gaseous NI3, name: nitrogen triiodide / ωB97M-V//ωB97X-D3(BJ) (remark: not checked against measurements) / adiabatic ionization energy 8.24 eV / vertical electron affinity 1.98 eV / adiabatic electron affinity 2.47 eV / anion vertical detachment energy 2.59 eV
HF-exposed a-HfO2 (initially 6.7 OH/nm²), HF uptake 6.7 nm⁻², A = 1.20 nm² per surface cell / r2SCAN+rVV10 (remark: a rebuilt layer, which a real surface needn't reach; one patch of a glass that a learned potential made) / mean Bader charge (added F bonded to 1 Hf) -0.77 e / mean F-Hf bond length (added F bonded to 1 Hf) 2.029 Å
a-SiN:H ([H] = 20 at.%, cell composition Si44N62H26), one Ne atom / r2SCAN+rVV10 (remark: not checked against measurements; the glass is a bond-switching model; in some cells the barrier is only a lower bound for its path, or the top is approximate, as no saddle converged) / barrier to permeation (highest point of the easiest path through the glass, relative to the free gas, median over 5 cells) 1.14 eV / barrier to permeation with zero-point energy (highest point of the easiest path through the glass, relative to the free gas, median over 5 cells) 1.18 eV / barrier to diffusion (highest point of the easiest path through the glass, relative to the lowest site, median over 5 cells) 1.13 eV / barrier to diffusion with zero-point energy (highest point of the easiest path through the glass, relative to the lowest site, median over 5 cells) 1.15 eV
N on O's site in amorphous Ga2O3, at an O site originally bonded to Ga at 1.83 Å, Ga at 1.91 Å, Ga at 1.92 Å / DFT-HSE06 (remark: a learned potential made the glass; not checked against measurements, and a related check on crystals missed; a single hole may be bound too weakly; one site in one model) / transition level below conduction band (+1/0) 2.10 eV / transition level below conduction band (0/-1) 1.41 eV / transition level above valence band (+1/0) 1.33 eV / transition level above valence band (0/-1) 2.02 eV
Zr on Hf's site in free-standing monolayer 1T-HfS2 / rev-vdW-DF2 (remark: such values missed their lab check) / transition level above valence band (+2/0) -0.78 eV / transition level below conduction band (+2/0) 2.00 eV / transition level relative to the vacuum level (+2/0) -7.30 eV
Al(CH3) adsorbed on Al/Ir-terminated IrAl(110), lateral cell area: 1.02 nm² / rev-vdW-DF2 / work function (5.9 per nm²) 4.00 eV / mean Bader charge per adsorbate (5.9 per nm²) 1.23 e / work function (6.8 per nm²) 3.71 eV / mean Bader charge per adsorbate (6.8 per nm²) 1.23 e / work function (7.8 per nm²) 3.52 eV / mean Bader charge per adsorbate (7.8 per nm²) 1.23 e
Zn(C2H5)2_ads + MoF5_ads → Zn(C2H5)2F_ads + MoF4_ads over Mo(110) / harmonic transition-state theory on optB88-vdW//rev-vdW-DF2 (remark: the same calculation in rev-vdW-DF2 missed its lab check on barriers; a bond is so stretched that an adsorbate may be little more than its pieces; no saddle, as the path falls straight to the products) / log10 of the backward rate constant in s⁻¹ (300 °C, per site at unit coverages) 8.9
AlN (wurtzite), Zn content 16.7% and V content 8.33% of cation sites, cell and ions relaxed to zero stress, one Al36Zn8V4N48 SQS cell, single ferroelectric domain / DFT (LDA) (remark: not checked against measurements; the gap is narrow, which makes responses unsure) / elastic constant C11 348 GPa / elastic constant C12 143 GPa / elastic constant C13 118 GPa / elastic constant C33 331 GPa / elastic constant C44 95 GPa
Cl abstraction from CuCl* by Al(CH3CH(CH2)CH3)2* to produce Cu* and Al(CH3CH(CH2)CH3)2Cl* on the Al-terminated θ-CuAl2(001) slab / r2SCAN+rVV10//rev-vdW-DF2 (remark: this method puts whole depositions too far uphill; the surface itself rearranges) / reaction energy (each species adsorbed separately) -0.49 eV
ZnTe in F-43m, Ta on Zn's site / r2SCAN+rVV10 with HSE06 band edges (remark: spin-orbit coupling matters here, and is left out; less sure for a partly filled d or f shell; a charge may not be stable) / transition level above valence band (+2/+1) 0.24 eV / transition level below conduction band (+2/+1) 2.08 eV / transition level above valence band (+1/0) 1.67 eV / transition level below conduction band (+1/0) 0.66 eV / transition level above valence band (0/-1) 1.90 eV / transition level below conduction band (0/-1) 0.42 eV
bixbyite In2O3 in Ia-3, zirconium replacing indium (Zr_In), In site with C2 symmetry, charge state +1, free-carrier scattering neglected / HSE06 (partly with r2SCAN force constants) + T-matrix and Boltzmann transport (remark: the same calculation in r2SCAN missed its lab check on dopants that give free carriers; the defect's scattering is probably a little low) / threshold defect concentration (lowering the lattice thermal conductivity at 300 K by 10%) 5.7e+20 cm⁻³
N2H4* → NH2NH* + H* on Ni(111) / r2SCAN+rVV10//rev-vdW-DF2 (remark: the same calculation in rev-vdW-DF2 missed its lab check) / activation barrier from the adsorbed reactant 1.00 eV / energy of the transition state relative to the gas-phase reactant -0.46 eV